Al3RuHf2 in P6_3/mmc, No. 194 (uniaxial [11-20] strain of +3.6%, laterally clamped) was studied in rMS-RPBEl, where its density of states within about 0.4 eV of the Fermi energy equals 0.751 states/eV per atom.
Within HSE, PdRh3Ni4As2P2 in Amm2 is found to have a density of states within about 0.4 eV of the Fermi energy of 0.255 states/eV per atom.
Pt6CoCr in P4mm, No. 99 (biaxially strained by -1% in the (001) plane) was studied in GGA-PBEsol, where its density of states within about 0.4 eV of the Fermi energy equals 1.294 states/eV per atom, its highest spin moment of any atom equals 2.605 Bohr magnetons, its strain energy equals 3.362 meV atom⁻¹ and its average in-plane normal stress (+ tensile, − compressive) equals -3.890 GPa.
Zr4CoPt3Ge4 in Pm was studied in r2SCAN-L, where its density of states within about 0.4 eV of the Fermi energy equals 0.523 states/eV per atom.
Within GGA-PBEsol, Sc3HfBe8 in Fmmm, No. 69 is found to have a density of states within about 0.4 eV of the Fermi energy of 0.650 states/eV per atom.
IrLiRbCl6 in P-31c, No. 163 was studied in r²SCAN, where its density of states within about 0.4 eV of the Fermi energy equals 0.515 states/eV per atom, its spin polarization ratio near the Fermi energy equals -61.43 %, its highest spin moment of any atom equals 0.600 Bohr magnetons and its relative energy E_rel (reference: P312 ordering) equals -0.399 meV atom⁻¹.
Al6NiIrRu4 in P4mm, No. 99 was studied in HSE, where its density of states within about 0.4 eV of the Fermi energy equals 0.380 states/eV per atom.
Zr8C4O in P-4m2, No. 115 (biaxially strained by +1.5% in the (001) plane) was studied in WC, where its density of states within about 0.4 eV of the Fermi energy equals 0.563 states/eV per atom.
Mo5Ge3 in I4/mcm, No. 140 (-1.5% uniaxial strain parallel to [001]) was studied in HISS, where its density of states within about 0.4 eV of the Fermi energy equals 0.458 states/eV per atom.
ordered Sn3Te0.5Se0.5 in Pmm2, No. 25 (biaxially strained by -0.8% in the (010) plane) was studied in TM (remark: doubtful), where its density of states within about 0.4 eV of the Fermi energy equals 0.397 states/eV per atom.
PbCoS2 in P4/nmm (spins ferromagnetic) was studied in r²SCAN, where its density of states within about 0.4 eV of the Fermi energy equals 0.473 states/eV per atom and its spin polarization ratio near the Fermi energy equals -34.93 %.
Within WC, Al5GaCo6 in Cmmm, No. 65 (biaxially strained by +1% in the (001) plane) is found to have a density of states within about 0.4 eV of the Fermi energy of 0.527 states/eV per atom.